1. amorphous In-Ga-Zn oxide (In:Ga:Zn = 2:1:1), In atom (bonded to 5 O at 2.02 to 2.40 Å), defect-free, quenched sample 7: r²SCAN with semicore states (remark: such values missed their lab check, which had only other elements; a learned potential made the glass) nuclear quadrupole interaction constant C_Q(¹¹⁵In) -365 MHz
2. otherwise chlorine-terminated Si(001)-2×1 surface, reaction BCl3(g) → BCl2* + Cl* (dissociative adsorption) at the two atoms of one dimer (bare Si and bare Si), 2.36 nm² supercell: transition-state theory on RPBE//r²SCAN+rVV10 (remark: r2SCAN+rVV10 missed its lab check on barriers; a barrierless path may exist) base-10 logarithm of the forward reaction rate (s⁻¹ per vacant site) for the gaseous reactant at 1 Torr and 400 °C -3.7, base-10 logarithm of the forward reaction rate (s⁻¹ per vacant site) for the gaseous reactant at 1 Torr and 600 °C -2.4, base-10 logarithm of the forward reaction rate (s⁻¹ per vacant site) for the gaseous reactant at 1 Torr and 800 °C -1.5, base-10 logarithm of the forward reaction rate (s⁻¹ per vacant site) for the gaseous reactant at 1 Torr and 1000 °C -0.8
3. surface decomposition of Al(C2H5)F* to Al(C2H5)* + F* on the Al termination of Al3Ti(110): harmonic transition-state theory on rev-vdW-DF2 (remark: this method missed its lab check on barriers) lg(k_fwd/s⁻¹) at 200 °C 7.6, lg(k_fwd/s⁻¹) at 300 °C 8.5, lg(k_fwd/s⁻¹) at 400 °C 9.2, log10(k_rev/s⁻¹) at 300 °C, per site at unit coverages 11.8
4. slab model of the monoclinic HfO2 (101) surface (P21/c, free-standing, 8 cation layers), each surface carrying 2 added H2O per 41 Å²: one-shot HSE06 on r²SCAN+rVV10 orbitals and geometries (remark: this method missed its lab check; sensitive to the arrangement of H; the k-mesh can miss a band edge) ionisation energy I from bulk E_v (mean of top and bottom faces) 7.84 eV
5. outward diffusion of B at the Cu(111) surface, 2.0 B atoms/nm², from its most stable site up to 2.15 Å deep to that on the surface: r²SCAN+rVV10 on rescaled rev-vdW-DF2 geometries (remark: not checked against measurements) overall activation energy (no ZPE) 0.95 eV
6. Si dangling bond back-bonded to three O atoms near the SiO2/Si(111) interface, 4.8 Å into the amorphous SiO2 from interface 2, total charge 0, reaction: Si• + H2 → Si-H + H: r²SCAN+rVV10 + transition-state theory with a kT/h prefactor (remark: one path at one site in one model; the same calculation in HSE06 missed its lab check) log10 of the ZPE-corrected forward rate constant in s⁻¹ at 125 °C 10.1, log10 of the ZPE-corrected forward rate constant in s⁻¹ at 400 °C 11.5
7. pair of bare Cu(111) and, as its reference, amorphous InGaZnO4 with 6.9 OH/nm², initial uptake of HfCl4 after the inhibitor (dimethylamino)trimethylsilane (100 Pa; a layer with a one-molecule gap in each cell wherever it stays), precursor partial pressure 10 Pa: transition-state theory on optB88-vdW//r²SCAN+rVV10 (no better than guessing on published processes) (remark: r2SCAN+rVV10 missed its lab check on sticking probabilities; first steps on ideal surfaces, not a film's selectivity; one patch of a glass that a learned potential made; the limits are for a further step that takes 1 s or no time; the slab has a lower form; this approach missed its lab check on selectivity; uptake on InGaZnO4 is rough) lower limit of the common logarithm of the Cu(111)-to-InGaZnO4 uptake-rate ratio at 150 °C -7.3, lower limit of the common logarithm of the Cu(111)-to-InGaZnO4 uptake-rate ratio at 250 °C -7.9, lower limit of the common logarithm of the Cu(111)-to-InGaZnO4 uptake-rate ratio at 350 °C -8.8, upper bound of log_10(r_Cu(111)/r_InGaZnO4), r = uptake rate, at 150 °C 0.7, upper bound of log_10(r_Cu(111)/r_InGaZnO4), r = uptake rate, at 250 °C 1.7, upper bound of log_10(r_Cu(111)/r_InGaZnO4), r = uptake rate, at 350 °C 3.0
8. CHC(CH)CH* → CHCCH* + CH* on the Si-terminated (10-11) surface of hexagonal MoSi2: harmonic transition-state theory on RPBE//rev-vdW-DF2 (remark: the surface itself rearranges) lg(k_fwd/s⁻¹) at 200 °C -0.4, lg(k_fwd/s⁻¹) at 300 °C 2.1, lg(k_fwd/s⁻¹) at 400 °C 3.8, log10(k_rev/s⁻¹) at 300 °C, per site at unit coverages 0.1
9. amorphous SiO2 surface with an OH density of 4.1 nm⁻², MoO2Cl2 adsorbed on a full inhibitor layer of tris(dimethylamino)(methyl)silane (bound by SiMe(NMe2)3 + H* → SiC5H15N2* + C2H7N; 1.4 per nm²), less one molecule per cell,, 1.45 nm² supercell: r²SCAN+rVV10 (remark: one patch of a glass that a learned potential made; the slab has a lower form) nearest-neighbor distance from the molecule's Cl to surface H 2.33 angstrom, nearest-neighbor distance from the molecule's Mo to surface O 2.41 angstrom, precursor Mo height relative to the top of the undisturbed layer (highest heavy atom) -1.5 angstrom, net charge of the adsorbed molecule by Bader charge analysis -0.05 e
10. underdense amorphous InGaZnO4 of density 5.24 g/cm³, O atom (of a hydroxyl; neighbours Zn at 2.20 Å (which has 4 O), In at 2.21 Å (5 O), In at 2.26 Å (5 O); H at 0.975 Å; 0.97 Å from the defect) at interstitial H (charge +1; as a hydroxyl; nearest metals Zn at 2.6 Å, In at 2.6 Å, In at 2.7 Å, Zn at 2.9 Å and Zn at 3.1 Å): r²SCAN (remark: not checked against measurements; a learned potential made the glass; without the cell's charged background, about 0.2 eV higher per unit of positive charge; with the core hole its sign may differ) initial-state contribution to the O 1s binding energy shift from the average over O atoms in the defect-free film 1.42 eV, ΔE_B(O 1s, initial state) with respect to the same site in the defect-free cell 1.88 eV
11. yttrium-doped HfO2 in the polar Pca2_1 phase, Y on 12.5% of cation sites with compensating V_O on 3.12% of O sites, one Hf28Y4O62 quasi-random supercell as a single-domain (111) film, equibiaxial strain of 0%, Voigt axes set with 1 on the long axis and 3 on the polarization vector counted from the fluorite structure: r²SCAN+rVV10 (remark: not checked against measurements) stiffness coefficient C44 79 GPa, stiffness coefficient C55 60 GPa, stiffness coefficient C66 106 GPa
12. OH-terminated a-WO3 (4.1 OH/nm²) as a model for tungsten native oxide, HfCl4 adsorbed on a full inhibitor layer of (dimethylamino)trimethylsilane (bound by SiMe3(NMe2) + H* → SiC3H9* + C2H7N; 2.7 per nm²), less one molecule per cell,, 1.46 nm² supercell: r²SCAN+rVV10 (remark: not checked against measurements; one patch of a glass that a learned potential made) molecular adsorption energy (negative if bound) -1.15 eV
13. Ti2Ni-type Hf2Rh, r2SCAN lattice parameters and atomic positions: r²SCAN ρ₀λ figure of merit in the constant-mean-free-path approximation 22.5 ×10⁻¹⁶ Ω m²
14. Mo/N-terminated β-Mo2N(001) with adsorbed (CH3)3CN: rev-vdW-DF2 q_Bader(ads) -0.93 e, adsorbate-induced work function change, one adsorbate per 1.08 nm² -0.46 eV, ω_max of the adsorbate (harmonic) 3004 cm-1
15. one gallium atom on free-standing monolayer 1H-WS2 with a vacancy of one tungsten and all its six sulfur neighbours: rev-vdW-DF2 on r²SCAN+rVV10 geometries (remark: the same calculation in r2SCAN+rVV10 missed its lab check; the empty opening is metastable) E_bind at the most favourable binding site, free-atom reference, positive when bound 6.23 eV, most favorable site energy, adatom on the perfect sheet as reference -5.34 eV
16. clean Pt(111) surface, one impact of a neutral 4 eV Xe atom, impact at 45° to the surface normal on a slab at 0 K, incoming line at perpendicular distances of 1.61 and 1.20 Å from two uppermost Pt atoms, depth positive below the highest host atom and negative above: r²SCAN molecular dynamics (remark: one trajectory, not a mean) kinetic energy of the target slab 136.8 fs into the simulation 0.27 eV, kinetic energy of the target slab 172.8 fs into the simulation 0.54 eV, kinetic energy of the target slab 244.8 fs into the simulation 0.43 eV, kinetic energy of the target slab 316.8 fs into the simulation 0.51 eV, kinetic energy of the target slab 388.8 fs into the simulation 0.77 eV, kinetic energy of the target slab 460.8 fs into the simulation 0.41 eV
17. the reaction Ru(tmm)(CO)2* → Ru(CO)2* + tmm* on Ru(0001) precovered with 9.8 O per nm², 1.02 nm² cell, tmm: trimethylenemethane: rev-vdW-DF2 (remark: the layer rearranges into a higher form than its reference, and a lower one may exist; the barrier may be too low, as DFT didn't follow the whole path; DFT didn't follow the whole path) stretched Ru-C bond length in the TS geometry (bond breaking) 2.81 angstrom, magnitude of the imaginary frequency at the transition state in the rigid-slab approximation 55 cm-1, net adsorbate charge at the transition state from Bader analysis -0.31 e, E_ZPE(TS) − E_ZPE(IS) -0.05 eV
18. AlN, boron interstitial defect (B(i)), net charge +1 e: r²SCAN minimum boron–nitrogen separation r_min 1.29 angstrom, B–N stretching force constant for the nearest N atom 62.0 eV/Å², minimum boron–aluminum separation r_min 1.96 angstrom, B–Al stretching force constant for the nearest Al atom 15.4 eV/Å², B–Al distance (2nd to 4th nearest Al atoms) 2.42 angstrom, bond-stretching force constant between boron and each of its 2nd to 4th closest aluminum atoms 3.4 eV/Å²
19. an isolated pair of neutral Si and Pd atoms, lowest electronic state found, spin-unrestricted: scalar-relativistic CCSD(T) (remark: unlike r2SCAN's) number of excess majority-spin electrons at a distance of 0.5 Å 0.00, number of excess majority-spin electrons at a distance of 0.7 Å 0.00, number of excess majority-spin electrons at a distance of 1.3 Å 0.00
20. CH3O on Ir(211), surface cell area 1.09 nm²: optB88-vdW//rev-vdW-DF2 (remark: the surface itself rearranges; a forced packing, past saturation) adlayer energy of formation normalized per adsorbate, 13.7 adsorbates per nm², reference gases CH4, H2O and H2 1.81 eV
21. R3m-phase InGaZnO4 doped on the Zn site at Ti/(Ti + Zn) = 11.1 at.% (1.4×10²¹ Ti atoms/cm³), crystal with separate Ga and Zn layers, neutral dopants in a periodic supercell, undoped r2SCAN lattice parameters, without SOC: LAK on r²SCAN geometries (remark: the same calculation in HSE06 missed its lab check) calculated host band gap change from the same number of free electrons alone (jellium countercharge, no dopant atoms) 0.017 eV, optical gap widening in a charged cell of the undoped host with as many extra electrons and a uniform positive background 1.343 eV, Drude effective mass of the pure host with as many conduction electrons on a homogeneous positive background 0.465 mₑ, unscreened plasma frequency of the undoped host with the same number of electrons in a jellium background 2.01 eV
22. fluorinated m-ZrO2(-111), F areal density 18.0 × 10¹⁴ cm⁻², reaction Zr* + 4 F* + HBr(g) → Zr vacancy + ZrF3Br(g) + HF(g) at a top Zr atom (originally bonded to already come out onto the surface, 6.4 Å from its site, and has 6 F), for a reconstructed variant of the surface, lateral cell area 1.33 nm²: HSE06-D3(BJ)//r²SCAN+rVV10 (remark: r2SCAN+rVV10 missed its lab check on which materials etch; the surface has many rebuilt forms, and lower ones may exist; the surface is metastable, as it has a lower form) overall reaction energy per removed atom 2.58 eV
23. H-atom loss on electron ionization of gaseous HONO (products: NO2⁺ + H + 2 e⁻), parent molecule: nitrous acid: PBE0-D3(BJ)//ωB97X-D3(BJ) thermodynamic threshold energy at 0 K 12.73 eV
24. hydrogen-occupied oxygen vacancy (one H) in a-In-Ga-Zn-O, metal atomic ratio In:Ga:Zn = 3:1:2, Fermi level at E_c, μ referenced to ½E[O2] and ½E[H2]: DD-PBE0 (remark: a learned potential made the glass; not checked against measurements) root-mean-square deviation of the formation energy from its site average, charge +1 0.26 eV
25. product complex of the gas-phase ligand exchange TiCpCl3 + AlH3 → TiHCpCl2 + AlH2Cl, singlet state: ωB97X-D3(BJ) bond order (Mayer) of the additional Cl···Al bonding interaction between the reactants 0.75, Hirshfeld charge of the first reactant fragment -0.06 e
26. θ-TaN in P-6m2, Mn on Ta's site next to a vacancy of Ta, in the lowest form on its migration path: RPBE (remark: not checked against measurements) V_rel -5.2 Å3, local magnetic moment on the solute atom 3.2 μB, total magnetization change on defect formation 3.8 μB
27. clean InP(110) surface after uptake of 5.4 Cl atoms/nm², reaction 1/2 Cl2(g) → Cl(surface), 1.47 nm² surface cell: rev-vdW-DF2//r²SCAN+rVV10 (remark: r2SCAN+rVV10 missed its lab check on metals; a rebuilt layer, which a real surface needn't reach) ΔE_r averaged over coverage from 0 to this value -1.80 eV, coverage-averaged reaction energy, 4.1 nm⁻² → this coverage -1.64 eV
28. the aqueous cleavage of the Si-O bond of Si(OH)F2-OSi(OH)3 (a cluster model of SiO2) by OH⁻, 3 further explicit waters, etchant at 1 mol/L, associative path: ωB97M-V/SMD//B3LYP-D4 (remark: this method missed its lab check) gas-phase electronic contribution to the activation free energy at 25 °C 57.9 kJ mol⁻¹, continuum solvation contribution to ΔG‡ at 25 °C 16.2 kJ mol⁻¹, zero-point energy contribution to the Gibbs free energy of activation at 25 °C -10.2 kJ mol⁻¹, thermal enthalpy term ΔH‡_therm of the Gibbs energy of activation at 25 °C 1.0 kJ mol⁻¹, activation entropy term −TΔS‡ at 25 °C -5.0 kJ mol⁻¹
29. bare TiN(100), reaction Si(nPr)(OMe)3 → Si(nPr)(OMe)2* + OMe* (Si(nPr)(OMe)3 = trimethoxy(propyl)silane), 1.16 nm² cell, gas at 10 Pa: transition-state theory on rev-vdW-DF2//r²SCAN+rVV10 (remark: this method missed its lab check on sticking probabilities; crowded by its periodic images; the product can fall back, so it assumes a further step that takes 1 s) log10 of the net rate per site in s⁻¹ at 150 °C, ignoring competing reactions -1.6, log10 of the net rate per site in s⁻¹ at 250 °C, ignoring competing reactions -1.6, log10 of the net rate per site in s⁻¹ at 350 °C, ignoring competing reactions -3.9, log10 of the net rate per site in s⁻¹ at 450 °C, ignoring competing reactions -5.6
30. the gas-phase dissociation GaMe3⁻ → GaMe2 + CH3⁻: ωB97M-V//ωB97X-D3(BJ) (remark: not checked against measurements; the ion is at best metastable) dissociation energy (T = 0 K) 2.98 eV
31. amorphous InGaZnO_x (In/Ga/Zn molar ratio 1/4/1), O atom (neighbours Ga at 1.80 Å (which has 4 O), Ga at 1.83 Å (4 O), In at 2.32 Å (4 O); 2.3 Å from the defect) at an O vacancy (charge +1; the missing O was bonded to 1 In and 2 Ga; nearest metals In at 1.2 Å, Ga at 2.6 Å, Ga at 3.1 Å, Ga at 3.3 Å and Zn at 3.4 Å): LAK on r²SCAN geometries (remark: a learned potential made the glass; this form is never the stable one in HSE06) integrated s spin density within the atom's PAW sphere 0.008 electrons, atomic p spin population (PAW sphere) 0.054 electrons
32. elementary step CCHCC* → CHC* + C2* on CoAl(110) with mixed Al/Co termination: harmonic transition-state theory on r²SCAN+rVV10//rev-vdW-DF2 (remark: the same calculation in rev-vdW-DF2 missed its lab check on barriers; the program warned about an electronic state; the slab's lower magnetic state isn't used) log10(k_rev/s⁻¹) at 300 °C, per site at unit coverages 6.9